Calculated properties

We ran r2SCAN+U on SrWF$_6$ (space group #148) and found that its average partial charge on strontium by Bader partitioning is 1.77 e, its average partial charge on tungsten by Bader partitioning is 2.77 e and its average partial charge on fluorine by Bader partitioning is -0.76 e.
We ran r2SCAN+rVV10 on ordered Hg$_{0.5}$Cd$_{0.5}$Te (space group #115) and found that its first-order pressure coefficient of the electronic gap is 63.1 meV/GPa, its theoretical volumetric deformation potential of the energy gap is -2.71 eV, its theoretical volume deformation potential of the minimum direct band gap is -2.71 eV and its bulk modulus is 43.0 GPa.
We ran r2SCAN shifted to the HSE06 gap on Sr$_6$ZnNb$_2$O$_{12}$ (space group #12) and found that its threshold energy for direct absorption of 1 per micrometer is 4.28 eV, its theoretical absorption edge offset above E$_g$ is 0.62 eV, its threshold energy for direct absorption of 10 per micrometer is 4.98 eV, its absorption coefficient at 589 nm from direct transitions is 0.00 per μm and its ideal PCE at 0.5 μm absorber thickness (direct transitions only) is 0.0 %.
When MnP$_2$O$_7$ (space group #2) is calculated with r2SCAN+U, the electron effective mass for density of states calculations is 9.4 m₀, the 300 K effective density of conduction-band states N$_C$ is 7.2e+20 cm^-3, the separation between the lowest conduction band and the next one of the same spin is 0.00 eV, the ΔE from CBM to opposite-spin CBM is 0.80 eV, the hole effective mass m$_h$* is 4.8 m₀ and the effective hole mass for density of states calculations is 4.9 m₀.
We ran r2SCAN on RhIr$_7$ (space group #225) and found that its ε″ (interband, 3 eV) is 17 and its ε″ (interband, 5 eV) is 5.8.
We ran r2SCAN+U on GaVO$_3$ (space group #62) and found that its volume is 9.9 Å^3/atom.
When TlPtUSe3 (space group Cmcm) is calculated with r2SCAN+rVV10, the enthalpy of formation is -0.94 eV atom⁻¹.
We ran r2SCAN+rVV10 on Ce$_3$BiTe$_2$ (space group #164) and found that its μ_0M_s is 0.059 T and its Fermi-level spin polarization is -10 %.
When La$_2$Mg$_4$RhCu (space group #38) is calculated with r2SCAN, the shear modulus is 24.1 GPa, the elastic modulus is 62.5 GPa, the ν is 0.30, the ρ is 4.84 g/cm^3, the bulk modulus is 51.1 GPa and the A$_U$ is 1.9.
We ran r2SCAN on GdBi$_2$O$_4$Br (space group #123) and found that its size of the Bi NMR quadrupolar coupling C$_Q$ is 221 MHz, its Bi NQR frequency ν$_{NQR}$ (highest line) is 36.8 MHz, its EFG tensor eigenvalue V$_{zz}$ for O is 6.80 ×10²¹ V/m², its O quadrupolar asymmetry parameter η$_Q$ is 0.89, its size of the O NMR quadrupolar coupling C$_Q$ is 4.21 MHz and its O NQR frequency ν$_{NQR}$ (highest line) is 1.13 MHz.
When Ti$_2$WSi$_2$ (space group #127) is calculated with r2SCAN, the bulk modulus B is 192 GPa.
We ran r2SCAN on Nb$_2$Ir$_2$Au (space group #127) and found that its mean atoms-in-molecules (AIM) basin volume for Nb is 12.6 Å^3, its mean atoms-in-molecules (AIM) basin volume for Ir is 19.3 Å^3 and its mean atoms-in-molecules (AIM) basin volume for Au is 20.7 Å^3.
When Fr$_2$CuH$_3$ (space group #15) is calculated with r2SCAN, the number of electrons in occupied 3d states per Cu atom is 9.8, the occupied Cu 3d band center relative to the valence band maximum is -1.33 eV, the number of electrons in occupied 1s states per H atom is 1.5 and the occupied H 1s band center relative to the valence band maximum is -2.50 eV.
We ran HSE06 on Ni(H3PO4)2(H2PO4)2 (space group P-1) and found that its max abs(m) in Ni atomic spheres is 1.76 μB.
When La$_2$ZnAl$_3$ (space group #194) is calculated with r2SCAN, the average partial charge on lanthanum by Bader partitioning is 1.03 e, the average partial charge on zinc by Bader partitioning is -0.76 e and the average partial charge on aluminum by Bader partitioning is -0.44 e.
When Pd6Ag2P (space group Fm-3m) is calculated with r2SCAN, the ε$_1$ at 633 nm is -7.0 and the optical dielectric constant (imaginary part, 633 nm) is 14.